DFT results

[r²SCAN+rVV10] H/Si0.5Ge0.5(100)-(2×1) (two H per dimer, one on each atom), reaction Si-H* + MoO2Cl2 → Si-(MoO2Cl2·H)*, 1.22 nm² cell (remark: this method missed its lab check on barriers; one random arrangement of the alloy): activation barrier from the adsorbed state = 0.65 eV, saddle-point energy relative to the isolated reactants = 0.18 eV
[HSE06-D3(BJ)//r²SCAN+rVV10] amorphous WO3 with 4.1 OH per nm² (a model of tungsten's native oxide), carrying the product of Mo(PhEt)2 → Mo(PhEt)* + PhEt, reaction Mo(PhEt)* + H2 → MoH(PhEt·H)*, 1.46 nm² cell (remark: not checked against measurements; a higher saddle may lie on the way; a lower path may exist; one patch of a glass that a learned potential made; the precursor's own reaction is doubtful): activation barrier from the adsorbed state = 0.78 eV, saddle-point energy relative to the isolated reactants = 0.65 eV
[r²SCAN+rVV10] Mo native oxide, modeled as a-MoO3 with 4.1 OH/nm², reaction C4H12NOSi* + H* → C4H13NOSi at a full inhibitor layer of bis(dimethylamino)dimethylsilane (bound by SiMe2(NMe2)2 + H* → SiC4H12N* + C2H7N; 2.0 per nm²), 1.46 nm² cell (remark: this method missed its lab check on layers' densities and losses; one patch of a glass that a learned potential made): barrier height = 1.64 eV, reaction energy to the separated products = 2.06 eV
[ωB97M-V//r²SCAN+rVV10] a-SiO2 with a surface OH coverage of 4.1 per nm², reaction C2H6ClSi* + H2 → C2H7ClSi + H* at a full inhibitor layer of dichlorodimethylsilane (bound by SiMe2Cl2 + H* → SiC2H6Cl* + HCl; 2.8 per nm²), 1.45 nm² cell (remark: r2SCAN+rVV10 missed its lab check on layers' densities and losses; one patch of a glass that a learned potential made; the slab has a lower form): activation barrier from the adsorbed state = 2.69 eV, saddle-point energy relative to the isolated reactants = 2.60 eV, energy change of reaction from isolated reactants to adsorbed products = 0.94 eV, reaction energy to the fully separated products, referenced to the separated reactants = 1.42 eV, E_des of the gaseous product = 0.48 eV